Calculated properties

* Hf2MoAu (Fm-3m): PBEsol bulk modulus K 173 GPa
* Y4RuCu3 (P4/mmm): PBEsol average volume per atom 20 A^3/atom
* Pb3Zn2Se2Te3 (Cm): PBEsol theoretical energy band gap 0.2 eV
* MgPt2Ni (Cmmm): HSE06 DOS within ~0.2 eV of EF 0.238 states/eV per atom, spin polarization around the Fermi energy -12.08 %, largest on-site spin moment 1.342 μB